DFT results

crystal  space group  theory  density [g/cm³]  energy above competing phases [meV/atom]  cohesive energy [eV/atom]  states at Fermi level [per eV per atom]
MoCo₃Ni₃  Pmmn, No. 59  r2SCAN  9.16  176  4.68  0.66